First-principles data

We ran PBE on TiWO4 in Cmmm and found that its mean atomic volume is 11.0 A^3/atom.
When a neutral Se vacancy (VSe) in β-InSe (under -4.5% of biaxial strain in the (0001) plane, 32-atom cell, In-rich) is calculated with LDA (remark: doubtful: it includes the strain energy of another functional's geometry), the ΔE_f is 1.05 eV.